Crystal & Space group & System & Method & Remark & Result \\
\hline
clean Al(111) surface & - & surface Al atom (bonded to 9 Al, and to C of the adsorbate; level with the adsorbate-free surface's top heavy atom) beside the adsorbed product of the step CCTBA → CO* + C11H10Co2O5* (CCTBA dissociates at its Co-C bond), coverage 0.91 × 10¹⁴ cm⁻² & r²SCAN on r²SCAN+rVV10 geometries & the product may have lower forms & Bader charge of Al (ground state) 0.62 e; Bader charge of Al (with the core hole, counting its charge) -0.72 e \\
α-Al2O3 & R-3c & Cl on O's site next to Ga on Al's site, charge +1, atom: Al with 5 O at 1.77 to 2.04 Å and 1 Cl at 2.25 Å, 2.3 Å from the defect & r²SCAN & - & Bader charge of Al (ground state) 2.51 e; change in the Bader charge of Al (from the perfect crystal) -0.01 e \\
2H-AlN & - & potassium atom occupying an aluminum lattice site, charge -2, atom: Al with 4 N at 1.80 to 1.92 Å, 3.2 Å from the defect & r²SCAN & - & Bader charge of Al (ground state) 2.39 e; change in the Bader charge of Al (from the perfect crystal) -0.01 e \\